| Crystal | Space group | Method | Result |
|---|---|---|---|
| tetragonal PdMgLaSi₂ | #119 | DFT-r2SCAN | interband ε2 (0.5 eV) 3.5; interband ε2 (0.75 eV) 17; interband ε2 (1 eV) 36; interband ε2 (1.25 eV) 21; interband ε2 (1.5 eV) 17; interband ε2 (2 eV) 15 |
| orthorhombic SnNiLiO₄ | #74 | r2SCAN+U | nearest neighbours (Li–O) 1.89 Å; nearest neighbours (Ni–O) 1.92 Å; nearest neighbours (Sn–O) 2.05 Å |
| trigonal Mo₃Nb₄Ti₂ | #164 | DFT-r2SCAN | volume 17 Å³/atom |
| tetragonal SrBa₃Br₈ | #139 | DFT-HSE06 | calculated least direct gap 5.56 eV; calculated band gap with spin-orbit coupling 5.55 eV |